{"compound": "FePd", "space_group": "Pm-3m, cubic", "method": "LDA", "remark": "not the ground state", "average DOS within approximately ±0.2 eV of the Fermi level [states/eV per atom]": 1.508, "mean Fermi velocity ⟨v_F⟩ [10⁵ m/s]": 2.758, "spin polarization P close to the Fermi level [%]": -85.04, "stiffness matrix element C11 [GPa]": 133.4, "stiffness matrix element C12 [GPa]": 242.0, "stiffness matrix element C44 [GPa]": 98.25}
{"compound": "CdSnSeTe", "space_group": "Pm, monoclinic", "method": "r2SCAN+rVV10", "average DOS within approximately ±0.2 eV of the Fermi level [states/eV per atom]": 0.163}
{"compound": "PtFe2MnGe2", "space_group": "P3m1, trigonal", "method": "r2SCAN+rVV10", "average DOS within approximately ±0.2 eV of the Fermi level [states/eV per atom]": 0.448, "spin polarization P close to the Fermi level [%]": -31.12, "largest atomic spin magnetic moment [μB]": 3.512}
{"compound": "SnHfSe4", "system": "two-dimensional (2D) nanosheet, constrained to the HfSnS4 lattice", "method": "WC", "average DOS within approximately ±0.2 eV of the Fermi level [states/eV per atom]": 0.196}
{"compound": "Fe5Co2Ni3", "space_group": "P2/m", "system": "+2% uniaxial strain along [010]", "method": "SCAN", "average DOS within approximately ±0.2 eV of the Fermi level [states/eV per atom]": 0.714, "spin polarization P close to the Fermi level [%]": -61.63, "largest atomic spin magnetic moment [μB]": 2.850}
{"compound": "In2Ag3Ge2", "space_group": "C2/m", "method": "LDA", "remark": "doubtful: it relaxed to a cell whose proportions differ from the given one's by over 8%", "average DOS within approximately ±0.2 eV of the Fermi level [states/eV per atom]": 0.307}
{"compound": "GeGa2Te4", "space_group": "R3m, rhombohedral", "method": "r2SCAN+rVV10", "average DOS within approximately ±0.2 eV of the Fermi level [states/eV per atom]": 0.196}
{"compound": "SnTaSr2O6", "space_group": "P4/mmm, tetragonal", "system": "at p = 5 GPa", "method": "WC", "average DOS within approximately ±0.2 eV of the Fermi level [states/eV per atom]": 0.393}
{"compound": "titanium nitride (TiN)", "method": "r2SCAN", "average DOS within approximately ±0.2 eV of the Fermi level [states/eV per atom]": 0.414, "mean Fermi velocity ⟨v_F⟩ [10⁵ m/s]": 7.202}
{"compound": "Cu2HfYSi4", "space_group": "P4mm, tetragonal", "method": "LAK", "average DOS within approximately ±0.2 eV of the Fermi level [states/eV per atom]": 0.390}
{"compound": "MgSiNi3", "space_group": "Pm-3m, cubic", "method": "vdW-DF2", "average DOS within approximately ±0.2 eV of the Fermi level [states/eV per atom]": 0.630}
{"compound": "hcp iridium", "space_group": "P63/mmc, hexagonal", "method": "TPSS", "average DOS within approximately ±0.2 eV of the Fermi level [states/eV per atom]": 1.213, "mean Fermi velocity ⟨v_F⟩ [10⁵ m/s]": 5.326}
{"compound": "ReMoS3Se", "space_group": "P3m1, trigonal", "system": "+3% biaxial strain parallel to (0001), zero out-of-plane strain", "method": "optB88-vdW", "average DOS within approximately ±0.2 eV of the Fermi level [states/eV per atom]": 0.593}
{"compound": "AlTi2Mo", "space_group": "Fm-3m, cubic", "method": "PBEsol", "average DOS within approximately ±0.2 eV of the Fermi level [states/eV per atom]": 0.718, "mean Fermi velocity ⟨v_F⟩ [10⁵ m/s]": 3.120}
{"compound": "ZrB2", "space_group": "P6/mmm", "system": "on the lattice of TaB2", "method": "LDA", "average DOS within approximately ±0.2 eV of the Fermi level [states/eV per atom]": 0.099}
{"compound": "NbWSe4", "space_group": "P-6m2", "system": "-4.5% uniaxial strain along [1-100]", "method": "SCAN", "average DOS within approximately ±0.2 eV of the Fermi level [states/eV per atom]": 0.445}